Q: What does r²SCAN+rVV10//rev-vdW-DF2 give for the surface reaction BCl<sub>3</sub>_ads → BCl<sub>2</sub>_ads + Cl_ads on single-crystal Mo(111) (remark: the same calculation in rev-vdW-DF2 missed its lab check)?
A: The E<sub>TS</sub> − E<sub>IS</sub>, with the adsorbed reactant as initial state is 0.06 eV and the transition-state energy referenced to the vapour-phase reactant is -2.83 eV.